HSE run on NaDyTi2O6 [Pmn21, no. 31] (remark: 4f levels left out) finished: theoretical lowest direct bandgap = 4.14 eV